{"formula": "CsLi3TaNb3S12", "sg": "R-3", "xc": "TM", "remark": "doubtful: it includes the strain energy of another functional's geometry", "energy relative to the composition-weighted average of CsLi3Ta4S12 and CsLi3Nb4S12 in their Im-3 forms [meV per atom]": -0.136}